DFT results

C10H17NO3S [P-1]
functional: r²SCAN+rVV10
average Bader charge of C: -0.01 e
average Bader charge of H: 0.12 e
average Bader charge of O: -1.41 e
average Bader charge of N: -1.16 e
average Bader charge of S: 3.39 e

C₈H₂₆Br₆O₄S₄Te [P1̄, no. 2]
functional: r²SCAN+rVV10
bulk modulus K: 11 GPa

Y₃Ga₁₂Al [P4/mmm, no. 123]
functional: r²SCAN
closest Ga–Al contact distance: 2.79 Å
shortest Ga–Ga bond length: 2.79 Å
closest Y–Ga contact distance: 3.00 Å

SiCl₂ [C2/c, no. 15]
functional: r²SCAN+rVV10
energy spacing of the two uppermost valence bands: 0.00 eV